Computed values

Formula	Symmetry	Method	Result
Sr₄Hf₂ZrNbO₁₂	I4/mmm	GGA-PBE	ρ 6.391 g/cm3; ⟨dNN⟩ 2.220 Å; unit-cell parameter a 8.258 Å; c-axis lattice parameter 8.256 Å; average distance between Nb and its 6 nearest neighbours 2.029 Å; average distance between Zr and its 6 nearest neighbours 2.087 Å
TiSn2O6	C222	GGA-PBEsol	ρ 3.221 g/cm3; ⟨dNN⟩ 1.861 Å; unit-cell parameter a 5.958 Å; b 10.20 Å; c-axis lattice parameter 6.470 Å; average distance between Ti and its 4 nearest neighbours 1.800 Å